Mn diffusion along the Σ9 (221)[1-10] symmetric tilt grain boundary in fcc Cu by DFT (PBEsol) (remark: the same calculation in r2SCAN missed its lab check; may depend on the cell's width) → Mn interstitial/interstitialcy migration energy, [1-10] direction 0.49 eV, Mn interstitial/interstitialcy migration energy, [11-4] direction 0.86 eV